Q: What does DFT-r2SCAN give for orthorhombic Sc2Ag4Zn3 (Fmmm)?
A: The average Sc Bader charge is 1.57 e, the average Ag Bader charge is -0.55 e and the average Zn Bader charge is -0.31 e.

Task: estimate the r2SCAN+rVV10 result for NaVTe2 (C2/m).
Answer: average Na Bader charge 0.84 e, average V Bader charge 1.19 e and average Te Bader charge -1.01 e

Q: What does DFT-r2SCAN give for monoclinic TiIr2 (C2/m)?
A: The average Ti Bader charge is 1.58 e and the average Ir Bader charge is -0.79 e.

Q: What does r2SCAN+U give for LiMnCrO4 (Imma)?
A: The average Li Bader charge is 0.90 e, the average Mn Bader charge is 1.99 e, the average Cr Bader charge is 1.85 e and the average O Bader charge is -1.19 e.

Task: estimate the DFT-r2SCAN result for orthorhombic CeTcSi (Pnma).
Answer: average Ce Bader charge 1.15 e, average Tc Bader charge -0.74 e and average Si Bader charge -0.40 e

Q: What does DFT-r2SCAN give for Zr6Ti4Al3Sb3 (P-62m)?
A: The average Zr Bader charge is 0.96 e, the average Ti Bader charge is 0.90 e, the average Al Bader charge is -1.31 e and the average Sb Bader charge is -1.82 e.

Task: estimate the DFT-r2SCAN result for YP7 (P21/c).
Answer: average Y Bader charge 1.91 e and average P Bader charge -0.27 e

Q: What does DFT-r2SCAN give for Li2CrHf2S6 (C2/m)?
A: The average Li Bader charge is 0.91 e, the average Cr Bader charge is 1.27 e, the average Hf Bader charge is 2.25 e and the average S Bader charge is -1.26 e.